{"compound": "T-phase (P42/nmc) HfO2 (101) film with 6 layers of metal ions and vacuum on both sides", "system": "indexed on a 3.6 × 3.6 × 5.2 Å cell, bare, doped with 1 Al for Hf and 1 interstitial H per 45 Å² cell, dopants in the outermost cation layer", "method": "one-shot HSE06 on r2SCAN+rVV10 orbitals and geometries", "remark": "the same calculation in r2SCAN+rVV10 missed its lab check; includes the doped film's leaving its phase; the doped film is only metastable with the dopants in the middle", "segregation energy relative to the film center (negative = favorable) [eV per Al]": -2.574}
{"compound": "the gas-phase reaction CrO2I2 → CrO2I + I", "method": "a collision-limit estimate on CCSD(T)//PBE0-D3(BJ)", "remark": "not checked against measurements; a large T1 diagnostic", "upper bound on log10(k∞/s⁻¹) at 200 °C": -2.9, "upper bound on log10(k∞/s⁻¹) at 300 °C": 0.5, "upper bound on log10(k∞/s⁻¹) at 400 °C": 3.0}
{"compound": "polar orthorhombic (Pca21) HfO2 with Ce on 12.5% of the cation sites", "system": "(001) film at +2% biaxial strain, one quasi-random Hf28Ce4O64 cell", "method": "r²SCAN", "remark": "not checked against measurements", "a [Å]": 5.395, "unit-cell edge b [Å]": 5.187, "unit-cell parameter c [Å]": 5.064}
{"compound": "α-alumina", "system": "substitutional Li on the Al site, direction-averaged, q = -2, n_def = 1e20 cm⁻³, carrier-phonon scattering not included", "method": "HSE06 (partly with r2SCAN force constants) + T-matrix and Boltzmann transport", "remark": "the same calculation in r2SCAN missed its lab check on dopants that give free carriers; the defect's scattering is probably a little low", "lattice contribution to thermal conductivity at 300 K including boundary scattering with L_b = 20 nm [W/m-K]": 11.5, "lattice contribution to thermal conductivity at 300 K including boundary scattering with L_b = 100 nm [W/m-K]": 18.9, "lattice contribution to thermal conductivity at 300 K including boundary scattering with L_b = 1000 nm [W/m-K]": 28.1}